Computed values

Compound; Space group; Case; Functional; Result
TlKHgTe; F-43m; -; DFT (r2SCAN); lowest optical-branch frequency at the BZ center (negative for an imaginary mode) 38.14 cm-1
BeMgCd2Te4; P-42m; -1.6% (001) biaxial strain; DFT (r2SCAN); "lowest optical-branch frequency at the BZ center (negative for an imaginary mode) 38.08 cm-1; mean electronic dielectric constant ε∞ 6.716; zero-frequency electronic refractive index (directional average) 2.591; birefringence n∥ − n⊥ relative to the optic axis 0.056"
V2Sn; I4/mmm; -1% (100) biaxial strain; PET-OMat-S (machine-learned potential); lowest optical-branch frequency at the BZ center (negative for an imaginary mode) 179.5 cm-1
YGa4ScN6; P3m1; -; SevenNet-l3i5 (machine-learned potential); lowest optical-branch frequency at the BZ center (negative for an imaginary mode) 49.92 cm-1
C6N4; P2_1/c; under an applied pressure of 1 GPa; HSE06+D3(BJ); lowest optical-branch frequency at the BZ center (negative for an imaginary mode) 43.21 cm-1
K2NiF4-type Ca2SiO4; I4/mmm; +4.5% shear strain between [001] and [100]; DFT (r2SCAN); lowest optical-branch frequency at the BZ center (negative for an imaginary mode) 200.4 cm-1
ordered Mg0.5Zn0.5Te; P-4m2; -; DFT-PBEsol; lowest optical-branch frequency at the BZ center (negative for an imaginary mode) 39.35 cm-1
Nb5Fe; P4/mmm; +1.6% (001) biaxial strain; DFT (r2SCAN); lowest optical-branch frequency at the BZ center (negative for an imaginary mode) 60.87 cm-1
Ti4VIr3; I4/mmm; -; PET-OMat-S (machine-learned potential); lowest optical-branch frequency at the BZ center (negative for an imaginary mode) 120.0 cm-1
TiAs2S6; R3; -; PET-OMAD-S+D3(BJ) (machine-learned potential); lowest optical-branch frequency at the BZ center (negative for an imaginary mode) 73.93 cm-1
Mo3S3Se2Te; P3m1; [1-100] axis strained uniaxially by +0.8%; r²SCAN+D3(BJ); lowest optical-branch frequency at the BZ center (negative for an imaginary mode) 21.18 cm-1
LaSi2TaO8; I-4; -; DFT-PBEsol; "lowest optical-branch frequency at the BZ center (negative for an imaginary mode) 95.36 cm-1; mean electronic dielectric constant ε∞ 4.698; zero-frequency electronic refractive index (directional average) 2.167; birefringence n∥ − n⊥ relative to the optic axis -0.032"
HgBe2S2Se; R3m; -; HISS+SOC; lowest optical-branch frequency at the BZ center (negative for an imaginary mode) 50.34 cm-1
RbLaIn2Cl6; R3; -; DFT (r2SCAN); "lowest optical-branch frequency at the BZ center (negative for an imaginary mode) 36.38 cm-1; mean electronic dielectric constant ε∞ 3.074; zero-frequency electronic refractive index (directional average) 1.753; birefringence n∥ − n⊥ relative to the optic axis -0.025"
Ti2Ge5C7; R3m; -2.4% (0001) biaxial strain; DFT-PBEsol; lowest optical-branch frequency at the BZ center (negative for an imaginary mode) 42.23 cm-1
Ti3Mo5; Cmmm; -; DFT-PBEsol; "lowest optical-branch frequency at the BZ center (negative for an imaginary mode) 143.3 cm-1; EPC constant λ 0.861; electron mean free path (EMFP) at room temperature 3.248 nm"